Computed values

Task: estimate the r²SCAN result for monoclinic CaNi8Zn15 [Cm, no. 8].
Answer: magnetic moment 0.0 μB per atom

Q: What does GGA-PBEsol give for cubic Zr3Pd2InN [Fd-3m, no. 227]?
A: The magnetic moment is 0.0 μB per atom.

Q: What does r²SCAN give for monoclinic Nb31Se4S4 [C2/m, no. 12]?
A: The magnetic moment is 0.0 μB per atom.

Q: What does r²SCAN give for tetragonal GeMoO4 [I4_1md, no. 109]?
A: The magnetic moment is 0.3 μB per atom.

Q: What does r²SCAN give for monoclinic InAl2P3 [Cc, no. 9]?
A: The magnetic moment is 0.0 μB per atom.

Task: estimate the r²SCAN result for Pt5Cd3 [P4/mmm].
Answer: magnetic moment 0.0 μB per atom

Task: estimate the r²SCAN+rVV10 result for orthorhombic SiBAsO6 [P2_12_12_1, no. 19].
Answer: magnetic moment 0.0 μB per atom

Task: estimate the r²SCAN result for hexagonal Ba13Ta16O48 [P-6m2, no. 187].
Answer: magnetic moment 0.0 μB per atom

Task: estimate the r²SCAN result for tetragonal Zr4TiCN4 [I4/m, no. 87].
Answer: magnetic moment 0.0 μB per atom

Q: What does r²SCAN+U give for monoclinic cobalt metagermanate?
A: The magnetic moment is 0.0 μB per atom.

Task: estimate the r²SCAN+D4 result for orthorhombic AcTe3 [Cmcm, no. 63].
Answer: magnetic moment 0.0 μB per atom

Task: estimate the HSE result for monoclinic Ca5InGe9O24 [Cm, no. 8].
Answer: magnetic moment 0.0 μB per atom

Task: estimate the r²SCAN+rVV10 result for monoclinic Rb2NaLiCa4I12 [P2_1/c, no. 14].
Answer: magnetic moment 0.0 μB per atom

Task: estimate the r²SCAN result for Ni3SnSb [P-6m2].
Answer: magnetic moment 0.0 μB per atom

Q: What does r²SCAN give for hexagonal NbWSi [P-62m, no. 189]?
A: The magnetic moment is 0.0 μB per atom.

Q: What does r²SCAN+rVV10 give for triclinic CaInAl3Si5O16 [P-1, no. 2]?
A: The magnetic moment is 0.0 μB per atom.

Task: estimate the r²SCAN result for orthorhombic AgCO3 [Cmcm, no. 63].
Answer: magnetic moment 0.0 μB per atom

Task: estimate the r²SCAN+rVV10 result for KTi6Nb3Pb3Sn2 [C2/m].
Answer: magnetic moment 0.0 μB per atom

Q: What does GGA-PBEsol give for hexagonal CsPt3S4 [P6/mmm, no. 191]?
A: The magnetic moment is 0.0 μB per atom.

Task: estimate the r²SCAN+rVV10 result for hexagonal OsCl3 (osmium trichloride) [P6_3/mcm, no. 193] (remark: the magnetic order is undecided).
Answer: magnetic moment 0.1 μB per atom

Task: estimate the OFR2 result for TiAg3 [P63/mmc].
Answer: magnetic moment 0.0 μB per atom

Task: estimate the r²SCAN result for hexagonal CsNdS2 [P6_3/mmc, no. 194] (remark: 4f moments left out).
Answer: magnetic moment 0.0 μB per atom

Q: What does r²SCAN give for hexagonal KLi6Ti8B24 [P6/mmm, no. 191]?
A: The magnetic moment is 0.0 μB per atom.

Task: estimate the r²SCAN result for orthorhombic NaSr5GeSe5 [Amm2, no. 38].
Answer: magnetic moment 0.0 μB per atom